Simulation summary

CCHCH2O(ads) → CCHCHO(ads) + H(ads) on the Co(0001) surface by rev-vdW-DF2 → C-H distance in the transition state (breaking bond) 1.52 Å, magnitude of the transition state's imaginary frequency (rigid slab) 965 cm-1, net Bader charge on the adsorbate in the transition state -1.15 e, zero-point correction to the forward barrier -0.17 eV
reaction Ru(acac)* → Ru(CH3C(O)CC(CH3)O)* + H* on Ru/Si-terminated CsCl-type RuSi(110), acac: acetylacetonate by rev-vdW-DF2 (remark: the barrier may be too low, as DFT didn't follow the whole path) → C-H distance in the transition state (breaking bond) 1.56 Å, magnitude of the transition state's imaginary frequency (rigid slab) 679 cm-1, net Bader charge on the adsorbate in the transition state -1.34 e, zero-point correction to the forward barrier -0.19 eV
the reaction CH3N* → CH2N* + H* on Si-terminated C49-TiSi2(021) (axes a < c < b) by rev-vdW-DF2 → C-H distance in the transition state (breaking bond) 1.67 Å, magnitude of the transition state's imaginary frequency (rigid slab) 664 cm-1, net Bader charge on the adsorbate in the transition state -1.51 e, zero-point correction to the forward barrier -0.16 eV
the reaction CH4* → CH3* + H* on Mo(111) by rev-vdW-DF2 → C-H distance in the transition state (breaking bond) 1.59 Å, magnitude of the transition state's imaginary frequency (rigid slab) 850 cm-1, net Bader charge on the adsorbate in the transition state -0.38 e, zero-point correction to the forward barrier -0.16 eV